Relaxed structures from a DFT study of Nb at the coincidence interface of Cu(111) with Ti-terminated TiN(111)

They can include metastable forms and reference structures, such as a clean host or a free molecule. Learned potentials proposed many of the starting structures, and made any amorphous part.

A periodic cell (Cu83N27NbTi36), relaxed in r2SCAN with the first 30 atoms held:
147
Lattice="7.5849 4.3791 0 -7.5849 4.3791 0 0 0 24.2582" pbc="T T T"
N 0.834 1.48 19.421
N -1.695 2.94 19.379
N 3.362 2.94 19.379
N -4.223 4.399 19.422
N 0.834 4.399 19.422
N 5.89 4.399 19.422
N -1.695 5.859 19.421
N 3.362 5.859 19.421
N 0.834 7.319 19.379
Ti -2.522 1.507 20.564
Ti 2.535 1.507 20.564
Ti -0.041 2.94 20.564
Ti 5.016 2.94 20.564
Ti -2.522 4.372 20.564
Ti 2.535 4.372 20.564
Ti 0.006 5.886 20.564
Ti 2.488 7.319 20.564
Ti 0.006 8.751 20.564
Cu -0.501 0.865 22.843
Cu -4.088 2.943 22.843
Cu -1.695 2.94 22.771
Cu 0.969 2.943 22.843
Cu 3.362 2.94 22.771
Cu -5.552 5.01 22.843
Cu -0.495 5.01 22.843
Cu 4.561 5.01 22.843
Cu -3.029 5.244 22.843
Cu 2.027 5.244 22.843
Cu -1.56 7.322 22.843
Cu 0.834 7.319 22.771
Cu -2.967 2.191 0.649
Cu -0.451 2.246 0.647
Cu 2.089 2.192 0.647
Cu -6.811 4.397 0.645
Cu -1.755 4.396 0.644
Cu 0.805 4.404 0.65
Cu 3.303 4.397 0.645
Cu -2.981 6.624 0.647
Cu 2.075 6.626 0.647
Cu -4.251 4.405 0.653
Cu 5.861 4.404 0.651
Cu -0.438 6.572 0.651
Cu -1.743 1.491 2.704
Cu 0.779 1.488 2.7
Cu -5.546 3.684 2.707
Cu -3.019 3.674 2.708
Cu -0.489 3.685 2.705
Cu 2.04 3.675 2.705
Cu 4.569 3.685 2.707
Cu -4.276 5.872 2.704
Cu -1.752 5.867 2.7
Cu 0.784 5.866 2.704
Cu 3.306 5.869 2.7
Cu -0.491 8.054 2.708
Cu -0.51 0.763 4.761
Cu -4.307 2.954 4.771
Cu -1.777 2.957 4.759
Cu 0.753 2.955 4.755
Cu 3.283 2.957 4.761
Cu -5.565 5.143 4.763
Cu -3.049 5.147 4.755
Cu -0.513 5.147 4.76
Cu 2.02 5.145 4.761
Cu 4.552 5.15 4.756
Cu -1.778 7.332 4.769
Cu 0.75 7.325 4.756
Cu -3.06 2.239 6.825
Cu -0.537 2.229 6.808
Cu 1.994 2.232 6.81
Cu -6.848 4.402 6.799
Cu -4.331 4.423 6.843
Cu -1.811 4.432 6.794
Cu 0.729 4.422 6.812
Cu 3.276 4.428 6.803
Cu 5.792 4.426 6.83
Cu -3.077 6.609 6.827
Cu -0.538 6.607 6.834
Cu 1.984 6.597 6.827
Cu 0.694 1.461 8.834
Cu -0.59 3.7 8.834
Cu 2.018 3.729 8.842
Cu -1.834 1.528 8.9
Cu -5.611 3.647 8.886
Cu -3.066 3.727 8.887
Cu 4.517 3.689 8.882
Cu -4.399 5.898 8.915
Cu -1.856 5.892 8.876
Cu 0.671 5.866 8.918
Cu 3.246 5.891 8.867
Cu -0.53 8.078 8.876
Cu -4.236 2.984 10.93
Cu -1.732 7.359 10.925
Cu -0.678 0.81 10.976
Nb 0.782 2.994 10.97
Cu 3.32 2.991 11.045
Cu -5.698 4.997 10.971
Cu -0.736 5.129 10.972
Cu 4.413 5.096 10.97
Cu -3.206 5.246 11.002
Cu 1.957 5.325 10.98
Cu -1.851 2.966 11.074
Cu 0.681 7.326 11.06
Ti -2.497 1.491 13.263
Ti 2.534 1.519 13.253
Ti -5.076 2.932 13.258
Ti 5.037 2.929 13.257
Ti -7.553 4.385 13.261
Ti -2.498 4.379 13.267
Ti 2.531 4.356 13.264
Ti 0.037 5.857 13.255
Ti -0.024 2.929 13.356
N -0.841 1.445 14.449
N -3.373 2.934 14.412
N -5.886 4.405 14.414
N -0.839 4.419 14.446
N 4.226 4.398 14.416
N -3.36 5.849 14.418
N 1.699 5.846 14.42
N -0.843 7.311 14.404
N 1.689 2.934 14.473
Ti -4.211 4.397 15.632
Ti 5.902 4.39 15.643
Ti -1.681 5.859 15.643
Ti 3.375 5.854 15.635
Ti 0.848 7.314 15.641
Ti 0.846 1.464 15.659
Ti -1.692 2.935 15.662
Ti 3.381 2.935 15.653
Ti 0.847 4.407 15.659
N -0.003 0.013 16.919
N -2.53 1.475 16.916
N 2.53 1.476 16.918
N -5.057 2.937 16.911
N -0.003 2.937 16.923
N 5.053 2.936 16.919
N -2.531 4.398 16.916
N 2.53 4.397 16.919
N -0.002 5.86 16.919
Ti -0.847 1.473 18.19
Ti -3.384 2.938 18.184
Ti 1.675 2.938 18.189
Ti -5.902 4.4 18.187
Ti -0.847 4.403 18.19
Ti 4.21 4.403 18.187
Ti -3.375 5.852 18.187
Ti 1.682 5.855 18.187
Ti -0.854 7.317 18.184

A periodic cell (Cu83N27NbTi36), relaxed in r2SCAN with the first 30 atoms held:
147
Lattice="7.5849 4.3791 0 -7.5849 4.3791 0 0 0 24.2582" pbc="T T T"
N 0.834 1.48 19.421
N -1.695 2.94 19.379
N 3.362 2.94 19.379
N -4.223 4.399 19.422
N 0.834 4.399 19.422
N 5.89 4.399 19.422
N -1.695 5.859 19.421
N 3.362 5.859 19.421
N 0.834 7.319 19.379
Ti -2.522 1.507 20.564
Ti 2.535 1.507 20.564
Ti -0.041 2.94 20.564
Ti 5.016 2.94 20.564
Ti -2.522 4.372 20.564
Ti 2.535 4.372 20.564
Ti 0.006 5.886 20.564
Ti 2.488 7.319 20.564
Ti 0.006 8.751 20.564
Cu -0.501 0.865 22.843
Cu -4.088 2.943 22.843
Cu -1.695 2.94 22.771
Cu 0.969 2.943 22.843
Cu 3.362 2.94 22.771
Cu -5.552 5.01 22.843
Cu -0.495 5.01 22.843
Cu 4.561 5.01 22.843
Cu -3.029 5.244 22.843
Cu 2.027 5.244 22.843
Cu -1.56 7.322 22.843
Cu 0.834 7.319 22.771
Cu -2.93 2.188 0.643
Cu -0.418 2.242 0.644
Cu 2.124 2.187 0.645
Cu -6.776 4.392 0.648
Cu -4.218 4.401 0.648
Cu -1.72 4.391 0.645
Cu 0.84 4.401 0.648
Cu 3.336 4.393 0.646
Cu 5.895 4.399 0.648
Cu -2.944 6.62 0.646
Cu -0.403 6.568 0.646
Cu 2.111 6.62 0.647
Cu -1.68 1.48 2.701
Cu 0.84 1.482 2.694
Cu -5.48 3.677 2.706
Cu -2.955 3.667 2.701
Cu -0.422 3.677 2.701
Cu 2.105 3.667 2.705
Cu 4.632 3.674 2.704
Cu -4.209 5.863 2.703
Cu -1.684 5.856 2.693
Cu 0.85 5.861 2.706
Cu 3.375 5.862 2.694
Cu -0.426 8.044 2.706
Cu -1.681 2.943 4.742
Cu -0.417 0.749 4.758
Cu -4.212 2.945 4.759
Cu 0.85 2.944 4.755
Cu 3.376 2.944 4.768
Cu -5.482 5.141 4.752
Cu -2.948 5.133 4.754
Cu -0.413 5.134 4.757
Cu 2.124 5.137 4.752
Cu 4.641 5.13 4.755
Cu -1.683 7.309 4.753
Cu 0.848 7.323 4.765
Cu -2.939 2.216 6.795
Cu -0.412 2.213 6.793
Cu 2.109 2.227 6.831
Cu -6.735 4.409 6.824
Cu -4.228 4.419 6.799
Cu -1.674 4.404 6.794
Cu 0.879 4.417 6.796
Cu 3.396 4.406 6.832
Cu 5.909 4.374 6.798
Cu -2.944 6.58 6.831
Cu -0.412 6.587 6.824
Cu 2.125 6.594 6.824
Cu -1.681 1.444 8.808
Cu -2.965 3.706 8.81
Cu -0.365 3.684 8.806
Cu 0.837 1.501 8.889
Cu 4.662 3.624 8.895
Cu -5.478 3.663 8.882
Cu 2.157 3.71 8.897
Cu -1.67 5.838 8.892
Cu -4.245 5.879 8.895
Cu 0.859 5.882 8.881
Cu 3.413 5.878 8.892
Cu -0.391 8.045 8.883
Cu -0.442 0.759 10.94
Cu -0.371 5.09 10.937
Nb -1.669 2.944 10.963
Cu -4.171 2.99 10.951
Cu 1.013 2.962 10.974
Cu 4.596 4.989 10.964
Cu -5.547 5.057 10.957
Cu -3.016 5.265 10.967
Cu 2.113 5.256 10.963
Cu -1.556 7.283 10.969
Cu 3.386 2.944 11.061
Cu 0.859 7.323 11.077
Ti -2.525 1.51 13.272
Ti 2.54 1.509 13.27
Ti -0.042 2.931 13.274
Ti 5.012 2.938 13.271
Ti -2.516 4.369 13.272
Ti 2.535 4.362 13.27
Ti 0.001 5.881 13.265
Ti 2.495 7.311 13.265
Ti 0.006 8.752 13.264
N -0.85 1.469 14.437
N -3.388 2.939 14.438
N 1.675 2.936 14.433
N -5.903 4.404 14.42
N -0.847 4.403 14.437
N 4.205 4.399 14.43
N 1.679 5.848 14.422
N -3.378 5.855 14.43
N -0.861 7.317 14.423
Ti 0.838 1.478 15.647
Ti -4.225 4.401 15.646
Ti 0.837 4.398 15.646
Ti 5.889 4.394 15.647
Ti -1.696 5.861 15.647
Ti 3.36 5.854 15.648
Ti 0.834 7.317 15.648
Ti -1.694 2.938 15.664
Ti 3.363 2.938 15.656
N -0.009 0.019 16.915
N -2.538 1.477 16.919
N 2.519 1.478 16.92
N -5.066 2.938 16.915
N -0.007 2.938 16.92
N 5.048 2.938 16.921
N -2.538 4.4 16.919
N 2.519 4.399 16.92
N -0.008 5.858 16.915
Ti -0.85 1.475 18.188
Ti -3.386 2.939 18.187
Ti 1.671 2.939 18.188
Ti -5.906 4.402 18.187
Ti -0.849 4.403 18.188
Ti 4.207 4.403 18.188
Ti -3.378 5.853 18.188
Ti 1.678 5.854 18.188
Ti -0.857 7.318 18.187

A periodic cell (Cu83N27NbTi36), relaxed in r2SCAN with the first 30 atoms held:
147
Lattice="7.5849 4.3791 0 -7.5849 4.3791 0 0 0 24.2582" pbc="T T T"
N 0.834 1.48 19.421
N -1.695 2.94 19.379
N 3.362 2.94 19.379
N -4.223 4.399 19.422
N 0.834 4.399 19.422
N 5.89 4.399 19.422
N -1.695 5.859 19.421
N 3.362 5.859 19.421
N 0.834 7.319 19.379
Ti -2.522 1.507 20.564
Ti 2.535 1.507 20.564
Ti -0.041 2.94 20.564
Ti 5.016 2.94 20.564
Ti -2.522 4.372 20.564
Ti 2.535 4.372 20.564
Ti 0.006 5.886 20.564
Ti 2.488 7.319 20.564
Ti 0.006 8.751 20.564
Cu -0.501 0.865 22.843
Cu -4.088 2.943 22.843
Cu -1.695 2.94 22.771
Cu 0.969 2.943 22.843
Cu 3.362 2.94 22.771
Cu -5.552 5.01 22.843
Cu -0.495 5.01 22.843
Cu 4.561 5.01 22.843
Cu -3.029 5.244 22.843
Cu 2.027 5.244 22.843
Cu -1.56 7.322 22.843
Cu 0.834 7.319 22.771
Cu -2.934 2.188 0.648
Cu -0.42 2.241 0.647
Cu 2.124 2.188 0.647
Cu -6.779 4.39 0.648
Cu -4.222 4.401 0.65
Cu -1.721 4.39 0.65
Cu 3.335 4.391 0.649
Cu 5.896 4.401 0.65
Cu -2.948 6.619 0.65
Cu -0.405 6.568 0.649
Cu 2.109 6.619 0.648
Cu 0.836 4.397 0.65
Cu -1.686 1.483 2.71
Cu 0.838 1.478 2.694
Cu -5.486 3.672 2.709
Cu -2.967 3.669 2.702
Cu -0.43 3.674 2.71
Cu 2.1 3.664 2.71
Cu 4.637 3.679 2.702
Cu -4.213 5.861 2.71
Cu -1.69 5.858 2.705
Cu 0.844 5.85 2.701
Cu 3.366 5.858 2.706
Cu -0.428 8.043 2.712
Cu 3.389 2.953 4.749
Cu 0.842 7.297 4.75
Cu -0.423 0.752 4.757
Cu -4.222 2.942 4.774
Cu 0.841 2.94 4.756
Cu -1.706 2.953 4.75
Cu -5.48 5.129 4.755
Cu -2.957 5.134 4.772
Cu -0.422 5.124 4.772
Cu 2.108 5.122 4.774
Cu 4.64 5.136 4.774
Cu -1.681 7.323 4.773
Cu -2.964 2.226 6.833
Cu -0.45 2.228 6.787
Cu 2.137 2.23 6.786
Cu -6.739 4.365 6.787
Cu -4.228 4.408 6.845
Cu -1.697 4.408 6.828
Cu 0.846 4.384 6.844
Cu 3.393 4.407 6.832
Cu 5.914 4.411 6.847
Cu -2.936 6.597 6.828
Cu -0.42 6.577 6.828
Cu 2.104 6.569 6.832
Cu -1.764 1.492 8.915
Nb 0.845 1.481 8.922
Cu -5.443 3.593 8.912
Cu 4.646 3.644 8.907
Cu -2.931 3.691 8.908
Cu -0.449 3.701 8.899
Cu 2.155 3.736 8.914
Cu -4.173 5.87 8.901
Cu -1.683 5.861 8.901
Cu 0.819 5.866 8.906
Cu 3.374 5.859 8.899
Cu -0.43 8.011 8.902
Cu -0.548 0.833 11.025
Cu -4.05 2.914 10.993
Cu 0.979 3.015 11.026
Cu -5.472 4.971 11.02
Cu -0.481 5.045 10.98
Cu 4.539 5 10.989
Cu -2.984 5.231 10.983
Cu 2.051 5.281 10.991
Cu -1.576 7.307 10.986
Cu -1.653 2.947 11.062
Cu 3.362 2.91 11.062
Cu 0.824 7.342 11.063
Ti -2.52 1.507 13.27
Ti 2.534 1.515 13.273
Ti -0.045 2.929 13.274
Ti 5.015 2.941 13.266
Ti -2.523 4.363 13.266
Ti 2.538 4.368 13.27
Ti 0.014 5.884 13.266
Ti 2.489 7.314 13.271
Ti 0.018 8.744 13.275
N -0.846 1.463 14.433
N -3.391 2.938 14.426
N 1.664 2.94 14.433
N -5.898 4.408 14.432
N -0.846 4.405 14.422
N 4.213 4.407 14.425
N -3.375 5.849 14.422
N 1.683 5.846 14.426
N -0.86 7.316 14.423
Ti 0.835 1.478 15.648
Ti -4.22 4.397 15.643
Ti 0.834 4.399 15.643
Ti 5.891 4.396 15.643
Ti -1.693 5.857 15.643
Ti 3.363 5.857 15.645
Ti -1.695 2.939 15.651
Ti 3.364 2.939 15.651
Ti 0.836 7.316 15.651
N -0.009 0.018 16.918
N -2.536 1.478 16.917
N 2.52 1.479 16.917
N -5.065 2.939 16.917
N -0.009 2.939 16.918
N 5.048 2.938 16.916
N -2.536 4.398 16.916
N 2.519 4.398 16.917
N -0.009 5.858 16.916
Ti -0.85 1.474 18.187
Ti -3.386 2.939 18.187
Ti 1.671 2.939 18.187
Ti -5.905 4.403 18.187
Ti -0.849 4.403 18.187
Ti 4.207 4.403 18.187
Ti -3.378 5.853 18.186
Ti 1.679 5.854 18.187
Ti -0.858 7.318 18.187

A periodic cell (Cu83N27NbTi36), relaxed in r2SCAN with the first 30 atoms held:
147
Lattice="7.5849 4.3791 0 -7.5849 4.3791 0 0 0 24.2582" pbc="T T T"
N 0.834 1.48 19.421
N -1.695 2.94 19.379
N 3.362 2.94 19.379
N -4.223 4.399 19.422
N 0.834 4.399 19.422
N 5.89 4.399 19.422
N -1.695 5.859 19.421
N 3.362 5.859 19.421
N 0.834 7.319 19.379
Ti -2.522 1.507 20.564
Ti 2.535 1.507 20.564
Ti -0.041 2.94 20.564
Ti 5.016 2.94 20.564
Ti -2.522 4.372 20.564
Ti 2.535 4.372 20.564
Ti 0.006 5.886 20.564
Ti 2.488 7.319 20.564
Ti 0.006 8.751 20.564
Cu -0.501 0.865 22.843
Cu -4.088 2.943 22.843
Cu -1.695 2.94 22.771
Cu 0.969 2.943 22.843
Cu 3.362 2.94 22.771
Cu -5.552 5.01 22.843
Cu -0.495 5.01 22.843
Cu 4.561 5.01 22.843
Cu -3.029 5.244 22.843
Cu 2.027 5.244 22.843
Cu -1.56 7.322 22.843
Cu 0.834 7.319 22.771
Cu -2.949 2.192 0.646
Cu -0.436 2.242 0.647
Cu 2.103 2.191 0.646
Cu -6.797 4.395 0.646
Cu -1.741 4.395 0.647
Cu 3.317 4.396 0.647
Cu -2.965 6.622 0.647
Cu -0.423 6.567 0.645
Cu 2.091 6.622 0.648
Cu -4.237 4.403 0.652
Cu 0.82 4.403 0.651
Cu 5.876 4.403 0.652
Cu -1.718 1.486 2.709
Cu 0.804 1.483 2.701
Cu -5.519 3.681 2.709
Cu -2.993 3.673 2.71
Cu -0.462 3.68 2.7
Cu 2.065 3.673 2.708
Cu 4.594 3.681 2.709
Cu -4.253 5.871 2.701
Cu -1.726 5.864 2.7
Cu 0.81 5.865 2.707
Cu 3.34 5.87 2.694
Cu -0.464 8.042 2.699
Cu -0.471 0.739 4.749
Cu 2.074 5.149 4.747
Cu 0.79 2.949 4.754
Cu -4.262 2.954 4.771
Cu -1.736 2.95 4.756
Cu 3.314 2.955 4.769
Cu -5.533 5.144 4.77
Cu -3.017 5.149 4.75
Cu -0.474 5.14 4.753
Cu 4.59 5.145 4.768
Cu -1.74 7.324 4.768
Cu 0.791 7.322 4.765
Cu -3.01 2.236 6.836
Cu -0.487 2.186 6.789
Cu 2.026 2.238 6.835
Cu -6.802 4.394 6.82
Cu -4.292 4.426 6.834
Cu -1.771 4.424 6.791
Cu 0.808 4.434 6.789
Cu 3.325 4.423 6.826
Cu 5.834 4.398 6.829
Cu -3.033 6.604 6.825
Cu -0.494 6.594 6.83
Cu 2.051 6.608 6.824
Cu 0.795 1.428 8.893
Cu -1.83 1.457 8.9
Cu -5.547 3.658 8.907
Cu -3.062 3.707 8.899
Nb -0.476 3.665 8.932
Cu 2.108 3.702 8.909
Cu 4.563 3.665 8.9
Cu -4.324 5.885 8.906
Cu -1.803 5.92 8.893
Cu 0.75 5.942 8.9
Cu 3.274 5.869 8.895
Cu -0.479 8.091 8.896
Cu -0.574 0.886 10.98
Cu -4.189 2.922 10.961
Cu 0.944 2.894 11.012
Cu -5.628 5.001 11.001
Cu -0.671 5.124 11.038
Cu 4.449 5.054 10.989
Cu -3.123 5.221 10.979
Cu 1.897 5.209 10.98
Cu -1.661 7.383 10.956
Cu 3.328 2.946 11.072
Cu -1.792 2.953 11.106
Cu 0.749 7.318 11.074
Ti -2.514 1.493 13.284
Ti 2.546 1.505 13.276
Ti -0.041 2.937 13.263
Ti 5.023 2.928 13.264
Ti -7.566 4.371 13.264
Ti -2.51 4.373 13.267
Ti 2.55 4.37 13.268
Ti 0.03 5.881 13.295
Ti 2.494 7.312 13.264
N -0.838 1.467 14.427
N -3.383 2.935 14.427
N 1.673 2.937 14.427
N -5.894 4.405 14.424
N -0.838 4.406 14.43
N 4.219 4.401 14.429
N -3.365 5.845 14.43
N 1.697 5.846 14.436
N -0.853 7.315 14.425
Ti 0.84 1.475 15.643
Ti -4.217 4.397 15.644
Ti 0.841 4.394 15.647
Ti 5.898 4.395 15.646
Ti -1.686 5.854 15.647
Ti 3.369 5.854 15.649
Ti -1.686 2.94 15.65
Ti 3.372 2.939 15.652
Ti 0.843 7.32 15.654
N -0.004 0.019 16.917
N -2.532 1.478 16.918
N 2.524 1.478 16.916
N -5.06 2.938 16.917
N -0.005 2.938 16.917
N 5.051 2.938 16.918
N -2.533 4.397 16.918
N 2.524 4.397 16.919
N -0.003 5.858 16.919
Ti -0.848 1.475 18.187
Ti -3.383 2.939 18.186
Ti 1.673 2.939 18.186
Ti -5.905 4.403 18.188
Ti -0.848 4.402 18.188
Ti 4.208 4.402 18.188
Ti -3.376 5.854 18.187
Ti 1.68 5.854 18.188
Ti -0.855 7.318 18.187

A periodic cell (Cu84N27NbTi36), relaxed in r2SCAN with the first 30 atoms held:
148
Lattice="7.5849 4.3791 0 -7.5849 4.3791 0 0 0 24.2582" pbc="T T T"
N 0.834 1.48 19.421
N -1.695 2.94 19.379
N 3.362 2.94 19.379
N -4.223 4.399 19.422
N 0.834 4.399 19.422
N 5.89 4.399 19.422
N -1.695 5.859 19.421
N 3.362 5.859 19.421
N 0.834 7.319 19.379
Ti -2.522 1.507 20.564
Ti 2.535 1.507 20.564
Ti -0.041 2.94 20.564
Ti 5.016 2.94 20.564
Ti -2.522 4.372 20.564
Ti 2.535 4.372 20.564
Ti 0.006 5.886 20.564
Ti 2.488 7.319 20.564
Ti 0.006 8.751 20.564
Cu -0.501 0.865 22.843
Cu -4.088 2.943 22.843
Cu -1.695 2.94 22.771
Cu 0.969 2.943 22.843
Cu 3.362 2.94 22.771
Cu -5.552 5.01 22.843
Cu -0.495 5.01 22.843
Cu 4.561 5.01 22.843
Cu -3.029 5.244 22.843
Cu 2.027 5.244 22.843
Cu -1.56 7.322 22.843
Cu 0.834 7.319 22.771
Cu -2.935 2.189 0.632
Cu -0.42 2.243 0.626
Cu 2.126 2.188 0.626
Cu -6.78 4.39 0.627
Cu -4.222 4.401 0.632
Cu -1.727 4.393 0.634
Cu 0.837 4.398 0.633
Cu 3.336 4.393 0.633
Cu 5.896 4.402 0.632
Cu -2.945 6.624 0.632
Cu -0.403 6.563 0.633
Cu 2.109 6.619 0.633
Cu -1.686 1.485 2.673
Cu 0.839 1.48 2.656
Cu -5.485 3.673 2.673
Cu -2.97 3.671 2.679
Cu -0.432 3.675 2.67
Cu 2.102 3.667 2.673
Cu 4.64 3.684 2.678
Cu 0.846 5.848 2.678
Cu -4.21 5.866 2.67
Cu -1.689 5.86 2.678
Cu 3.368 5.859 2.68
Cu -0.427 8.042 2.671
Cu -0.425 0.749 4.698
Cu -4.227 2.94 4.738
Cu 0.838 2.944 4.698
Cu -1.716 2.954 4.697
Cu 3.392 2.962 4.696
Cu -5.476 5.132 4.697
Cu -2.961 5.141 4.73
Cu -0.426 5.119 4.728
Cu 2.111 5.123 4.738
Cu 4.638 5.142 4.738
Cu -1.676 7.324 4.73
Cu 0.845 7.292 4.696
Cu -0.48 2.246 6.681
Cu 2.166 2.25 6.679
Cu -6.737 4.336 6.681
Cu -2.959 2.213 6.798
Cu -4.229 4.4 6.795
Cu -1.694 4.4 6.766
Cu 0.858 4.389 6.794
Cu 3.379 4.414 6.799
Cu 5.907 4.421 6.796
Cu -2.945 6.605 6.767
Cu -0.411 6.586 6.764
Cu 2.118 6.584 6.798
Cu 0.847 1.485 8.446
Cu -1.682 5.865 8.733
Cu -2.938 3.661 8.816
Cu -0.355 3.668 8.842
Cu 4.624 3.674 8.82
Cu -4.245 5.815 8.844
Cu 0.856 5.879 8.81
Cu -0.443 8.109 8.845
Cu -1.665 1.538 8.921
Cu 2.15 3.634 8.922
Cu -5.528 3.662 8.921
Cu 3.376 5.863 8.864
Nb 0.846 1.478 10.85
Cu -2.731 5.007 10.821
Cu -0.407 5.378 10.811
Cu -1.894 7.205 10.825
Cu -3.327 2.525 11.02
Cu 3.835 4.573 11.026
Cu 2.029 6.099 11.018
Cu 3.273 2.376 11.093
Cu -1.145 3.138 11.088
Cu 0.413 7.689 11.091
Cu 1.294 3.88 11.198
Cu -4.879 4.269 11.198
Cu 6.124 5.053 11.2
Ti 0.014 0.03 13.311
Ti -2.54 1.487 13.3
Ti 2.498 1.489 13.311
Ti -5.072 2.928 13.298
Ti -0.006 2.909 13.31
Ti 5.041 2.95 13.269
Ti -2.546 4.382 13.266
Ti 2.533 4.393 13.302
Ti 0.007 5.855 13.264
N -3.383 2.943 14.448
N -0.854 4.403 14.421
N 4.213 4.396 14.449
N 1.673 5.849 14.447
N -3.372 5.855 14.424
N -0.855 7.309 14.423
N -0.854 1.475 14.467
N 1.677 2.94 14.467
N -5.905 4.395 14.466
Ti -1.693 5.856 15.642
Ti 0.835 1.478 15.684
Ti -1.694 2.949 15.666
Ti 3.372 2.932 15.668
Ti -4.214 4.399 15.659
Ti 0.829 4.402 15.659
Ti 5.89 4.39 15.66
Ti 3.363 5.857 15.662
Ti 0.826 7.31 15.666
N -0.009 0.014 16.932
N -2.536 1.479 16.924
N 2.524 1.48 16.932
N -5.066 2.939 16.925
N -0.012 2.94 16.931
N 5.05 2.936 16.927
N -2.536 4.4 16.927
N 2.519 4.397 16.924
N -0.011 5.857 16.926
Ti -0.851 1.474 18.195
Ti -3.385 2.939 18.193
Ti 1.672 2.94 18.194
Ti -5.905 4.402 18.195
Ti -0.85 4.404 18.192
Ti 4.207 4.403 18.193
Ti -3.377 5.853 18.192
Ti 1.678 5.854 18.193
Ti -0.858 7.317 18.192

A periodic cell (Cu84N27NbTi36), relaxed in r2SCAN with the first 30 atoms held:
148
Lattice="7.5849 4.3791 0 -7.5849 4.3791 0 0 0 24.2582" pbc="T T T"
N 0.834 1.48 19.421
N -1.695 2.94 19.379
N 3.362 2.94 19.379
N -4.223 4.399 19.422
N 0.834 4.399 19.422
N 5.89 4.399 19.422
N -1.695 5.859 19.421
N 3.362 5.859 19.421
N 0.834 7.319 19.379
Ti -2.522 1.507 20.564
Ti 2.535 1.507 20.564
Ti -0.041 2.94 20.564
Ti 5.016 2.94 20.564
Ti -2.522 4.372 20.564
Ti 2.535 4.372 20.564
Ti 0.006 5.886 20.564
Ti 2.488 7.319 20.564
Ti 0.006 8.751 20.564
Cu -0.501 0.865 22.843
Cu -4.088 2.943 22.843
Cu -1.695 2.94 22.771
Cu 0.969 2.943 22.843
Cu 3.362 2.94 22.771
Cu -5.552 5.01 22.843
Cu -0.495 5.01 22.843
Cu 4.561 5.01 22.843
Cu -3.029 5.244 22.843
Cu 2.027 5.244 22.843
Cu -1.56 7.322 22.843
Cu 0.834 7.319 22.771
Cu -2.938 2.183 0.633
Cu -0.425 2.236 0.627
Cu 2.117 2.18 0.627
Cu -6.786 4.383 0.631
Cu -4.228 4.396 0.632
Cu -1.73 4.387 0.632
Cu 0.832 4.395 0.634
Cu 3.33 4.387 0.631
Cu 5.889 4.395 0.636
Cu -2.952 6.618 0.633
Cu -0.41 6.558 0.632
Cu 2.105 6.614 0.632
Cu -1.693 1.472 2.678
Cu 0.826 1.465 2.662
Cu -5.495 3.66 2.676
Cu -2.975 3.663 2.676
Cu -0.44 3.665 2.667
Cu 2.091 3.654 2.67
Cu 4.623 3.671 2.682
Cu 0.835 5.847 2.679
Cu 3.361 5.85 2.673
Cu -4.225 5.853 2.674
Cu -1.703 5.851 2.675
Cu -0.441 8.029 2.679
Cu -0.439 0.724 4.715
Cu -4.23 2.928 4.728
Cu -1.719 2.939 4.697
Cu 0.825 2.922 4.695
Cu 3.365 2.935 4.71
Cu -5.496 5.107 4.707
Cu -2.978 5.128 4.728
Cu -0.444 5.111 4.714
Cu 2.1 5.111 4.715
Cu 4.628 5.126 4.738
Cu -1.704 7.306 4.736
Cu 0.827 7.293 4.717
Cu -0.482 2.207 6.69
Cu 2.115 2.19 6.709
Cu 0.83 4.375 6.74
Cu -2.968 2.208 6.796
Cu -6.751 4.359 6.751
Cu -4.239 4.387 6.792
Cu -1.736 4.396 6.752
Cu 3.378 4.375 6.77
Cu 5.887 4.381 6.809
Cu -2.977 6.577 6.798
Cu -0.438 6.57 6.763
Cu 2.108 6.565 6.76
Cu 0.77 1.552 8.618
Cu -0.505 3.687 8.725
Cu 2.104 3.602 8.756
Cu -1.688 5.846 8.797
Cu 0.867 5.845 8.765
Cu 3.377 5.768 8.81
Cu -0.373 8.062 8.849
Cu -1.736 1.469 8.865
Cu -5.46 3.616 8.862
Cu 4.65 3.574 8.885
Cu -3.007 3.654 8.876
Cu -4.268 5.805 8.909
Cu 0.567 3.117 10.764
Cu 2.129 4.866 10.805
Cu -0.306 5.327 10.802
Nb 1.081 0.685 10.922
Cu -1.808 3.577 11.011
Cu 2.869 2.576 11.08
Cu -4.179 4.367 11.098
Cu -2.573 6.022 11.065
Cu 3.863 6.508 11.092
Cu 1.396 7.012 11.056
Cu -1.247 1.353 11.197
Cu 4.487 4.258 11.169
Cu -0.916 7.675 11.168
Ti -0.01 2.908 13.237
Ti -0.01 5.886 13.245
Ti 0.01 0.027 13.338
Ti -2.544 1.485 13.33
Ti 5.044 2.937 13.327
Ti -5.055 2.96 13.304
Ti -2.545 4.409 13.287
Ti 2.552 4.395 13.251
Ti -5.066 5.827 13.305
N 1.675 2.941 14.414
N -0.843 4.401 14.406
N 1.68 5.856 14.414
N -0.85 1.49 14.463
N -3.373 2.95 14.457
N -5.899 4.394 14.49
N 4.202 4.399 14.462
N -3.374 5.852 14.46
N -0.85 7.305 14.456
Ti 0.837 4.399 15.627
Ti 0.835 1.49 15.666
Ti -1.685 2.946 15.661
Ti 3.359 2.939 15.661
Ti -4.21 4.399 15.68
Ti 5.895 4.396 15.671
Ti -1.685 5.858 15.658
Ti 3.36 5.857 15.66
Ti 0.831 7.305 15.67
N -0.006 0.018 16.93
N -2.535 1.483 16.927
N 2.521 1.482 16.932
N -5.066 2.938 16.931
N -0.005 2.945 16.923
N 5.048 2.936 16.929
N -2.533 4.398 16.932
N 2.515 4.398 16.919
N -0.004 5.853 16.924
Ti -0.849 1.476 18.195
Ti -3.384 2.938 18.196
Ti 1.671 2.941 18.191
Ti -5.906 4.403 18.195
Ti -0.847 4.404 18.188
Ti 4.207 4.403 18.191
Ti -3.377 5.855 18.197
Ti 1.679 5.852 18.191
Ti -0.856 7.317 18.196
